First-principles data

At the B3LYP-D4/C-PCM with no outer waters level, the aqueous [SbCl2(OH)2]⁻ ion (seesaw-shaped, spin multiplicity 1) shows a O-H bond length of the most positive H of 0.973 Å, a zero-point energy of 71.2 kJ/mol and a coordination number of Sb of 4.
According to B3LYP-D4/C-PCM with no outer waters, [Y(OH)2(H2O)5]⁺(aq) (capped octahedral, singlet) has a O-H bond length of the most positive H of 0.970 Å, a zero-point energy of 372.1 kJ/mol and a coordination number of Y of 7.
At the B3LYP-D4/C-PCM with no outer waters level, [Au(NH3)3(OH)]2+ (solvent: water) (square planar, S = 0) shows a O-H bond length of the most positive H of 0.973 Å, a zero-point energy of 346.2 kJ/mol and a coordination number of Au of 4.
According to B3LYP-D4/C-PCM with no outer waters, [In(C3H4N2)(OH)(H2O)4]2+ (solvent: water) (octahedral, singlet, ligand bound by 1 ring N, protonated at ring N; ligand, in any protonation state: imidazole) has a O-H bond length of the most positive H of 0.972 Å, a zero-point energy of 483.1 kJ/mol and a coordination number of In of 6.
According to B3LYP-D4/C-PCM with no outer waters, [In(C7H3NO4)(H2O)4]⁺(aq) (pentagonal bipyramidal, singlet, ligand bound by 2 carboxyl O and 1 ring N; ligand, in any protonation state: dipicolinate) has a O-H bond length of the most positive H of 0.973 Å, a zero-point energy of 511.9 kJ/mol and a coordination number of In of 7.
According to B3LYP-D4/C-PCM with no outer waters, [FeF2(H2O)4](aq) (spin quintet, in an octahedral ligand field) has a O-H bond length of the most positive H of 0.971 Å, a zero-point energy of 256.4 kJ/mol and a coordination number of Fe of 6.
According to B3LYP-D4/C-PCM with no outer waters, aqueous [V(NH3)(H2O)5]³⁺ (octahedral, triplet) has a O-H bond length of the most positive H of 0.973 Å, a zero-point energy of 428.3 kJ/mol and a coordination number of V of 6.
According to B3LYP-D4/C-PCM with no outer waters, [Ru(C3H2O4)(H2O)4]⁺(aq) (octahedral, doublet, ligand bound by 2 carboxyl O; ligand, in any protonation state: malonate) has a O-H bond length of the most positive H of 0.974 Å, a zero-point energy of 414.6 kJ/mol and a coordination number of Ru of 6.
According to B3LYP-D4/C-PCM with no outer waters, [Fe(C2O4)(OH)(H2O)3](aq) (octahedral, sextet, ligand bound by 2 carboxyl O; ligand, in any protonation state: oxalate) has a O-H bond length of the most positive H of 0.972 Å, a zero-point energy of 294.3 kJ/mol and a coordination number of Fe of 6.
According to B3LYP-D4/C-PCM with no outer waters, aqueous [Cu(CH3S)(H2O)4]⁺ (square pyramidal, doublet, ligand bound by 1 thiol S; ligand, in any protonation state: methanethiolate) has a O-H bond length of the most positive H of 0.972 Å, a zero-point energy of 357.9 kJ/mol and a coordination number of Cu of 5.
According to B3LYP-D4/C-PCM with no outer waters, aqueous [Cu(C2H3O2)(H2O)] (linear, singlet, ligand bound by 1 carboxyl O; ligand, in any protonation state: acetate) has a O-H bond length of the most positive H of 0.973 Å, a zero-point energy of 196.2 kJ/mol and a coordination number of Cu of 2.
At the B3LYP-D4/C-PCM with no outer waters level, [Y(HO2)2(OH)(H2O)3](aq) (distorted dodecahedral, singlet, ligand bound by 2 O and 2 OH, protonated at coordinated O ×2; ligand, in any protonation state: peroxide) shows a O-H bond length of the most positive H of 0.970 Å, a zero-point energy of 303.3 kJ/mol and a coordination number of Y of 8.